Computed values

PW91 gives tetragonal HfZrO4 (P-4m2, no. 115) (uniaxial ε_[001] = -3%, ε⊥ = 0) an energy relative to the unstrained cell of 10.45 meV/atom and a uniaxial stress, positive in tension of -10.13 GPa. PBE gives tetragonal Si5CGe4 (I-4m2, no. 119) ((001) in-plane biaxial strain of +2%, no out-of-plane cell relaxation) an energy relative to the unstrained cell of 9.153 meV/atom and a mean in-plane stress, positive in tension of 3.716 GPa. PET-MAD-S 1.6 (machine-learned potential) predicts that SiGe (P3m1) (+2% biaxial strain in the (10-10) plane) has an energy relative to the unstrained cell of 8.884 meV/atom and a mean in-plane stress, positive in tension of 3.133 GPa. rVV10 predicts that orthorhombic GeSe ((100) in-plane biaxial strain of +2%, no out-of-plane cell relaxation) has an energy relative to the unstrained cell of 5.388 meV/atom and a mean in-plane stress, positive in tension of 1.624 GPa. r2SCAN predicts that defect chalcopyrite CdAl2S4 (I-4, no. 82) ((110) in-plane biaxial strain of +2.4%, no out-of-plane cell relaxation) has an energy relative to the unstrained cell of 7.862 meV/atom and a mean in-plane stress, positive in tension of 2.367 GPa. PBEsol predicts that NaNbO3 (R3c) (+0.8% biaxial strain in the (0001) plane) has an energy relative to the unstrained cell of 0.940 meV/atom and a mean in-plane stress, positive in tension of 1.847 GPa. PBE gives hexagonal Ge3Si3N8 (P-6, no. 174) ((0001) in-plane biaxial strain of +1.5%, no out-of-plane cell relaxation) an energy relative to the unstrained cell of 7.555 meV/atom and a mean in-plane stress, positive in tension of 7.000 GPa. PBE predicts that hexagonal Cu2CdSn (P-6m2, no. 187) ((11-20) in-plane biaxial strain of -1.2%) (remark: doubtful) has an energy relative to the unstrained cell of 1.226 meV/atom. r2SCAN gives Ga5AlAs6 (R3) (+3.6% biaxial strain in the (0001) plane) an energy relative to the unstrained cell of 29.88 meV/atom and a mean in-plane stress, positive in tension of 5.449 GPa. PET-OMat-S (machine-learned potential) gives ilmenite NiTiO3 (R-3, no. 148) (-1.2% [1-100] uniaxial strain) an energy relative to the unstrained cell of 1.114 meV/atom and a uniaxial stress, positive in tension of -2.792 GPa. PBEsol gives phi-AgIn2 ((100) in-plane biaxial strain of +3.6%) (remark: doubtful) an energy relative to the unstrained cell of 14.62 meV/atom. GFN1-xTB (tight binding) predicts that rhombohedral B7N4P3 (R3m, no. 160) ((0001) in-plane biaxial strain of +1.5%, no out-of-plane cell relaxation) has an energy relative to the unstrained cell of 6.484 meV/atom and a mean in-plane stress, positive in tension of 7.873 GPa. PET-OMat-S (machine-learned potential) gives tetragonal HfTiN2 (P4/mmm, no. 123) (+1.6% [110] uniaxial strain) an energy relative to the unstrained cell of 3.696 meV/atom and a uniaxial stress, positive in tension of 6.734 GPa. GFN1-xTB (tight binding) gives Ga3NO3 (R-3m) (+2% uniaxial strain along [11-20]) an energy relative to the unstrained cell of 2.310 meV/atom and a uniaxial stress, positive in tension of 3.229 GPa. PET-OMat-S (machine-learned potential) predicts that trigonal In2AlP3 (P3m1, no. 156) ((11-20) in-plane biaxial strain of +2%) has an energy relative to the unstrained cell of 8.011 meV/atom and a mean in-plane stress, positive in tension of 2.586 GPa. PBE+D3(BJ) predicts that monoclinic GeSiAs2Cl2 (C2, no. 5) ((001) in-plane biaxial strain of +0.75%) has an energy relative to the unstrained cell of 0.185 meV/atom and a mean in-plane stress, positive in tension of 0.153 GPa.